Compound & Case & Theory & Remark & 0/-1 CTL referenced to the VBM of amorphous ZrO2 [eV] \\
\hline
extra O atom at an interstitial site near the amorphous ZrO2/amorphous Al2O3 interface & a-Al2O3, distance to interface 1 = 1.5 Å, q = +2: bonds to 1 Al + 3 Zr, q = -2: bonds to 3 Al + 1 Zr & HISS & one site in one model; a metastable level in HSE06; not converged with the cell's size; the same calculation in HSE06 missed its lab check & 3.10 \\